## polar orthorhombic (Pca21) HfO2 with Nb on 12.5% of the cation sites and N on 6.25% of the anion sites, stress-free, one quasi-random Hf28Nb4O60N4 cell, uniform polarization reversal with oxygen crossing the cation planes, through Pbcm
HSE06 on r2SCAN+rVV10 geometries results
computed band gap (at the transition state): 3.97 eV